{"formula": "ordered ZnSe0.25S0.75", "sg": "P-43m, no. 215", "case": "Ti interstitial (Ti_i), alloy with ordered site occupancies", "xc": "DFT (r2SCAN)", "Q_Bader(Ti), q = +4 [e]": 1.75, "Q_Bader(Ti), q = +3 [e]": 1.64, "Q_Bader(Ti), q = +2 [e]": 1.38, "Q_Bader(Ti), q = +1 [e]": 1.11}
{"formula": "ordered inverse spinel Zn2SnO4", "sg": "P4122, no. 91", "case": "Ti interstitial (Ti_i)", "xc": "DFT (r2SCAN)", "remark": "the guest may have taken a host atom's site", "Q_Bader(Ti), q = +4 [e]": 2.35}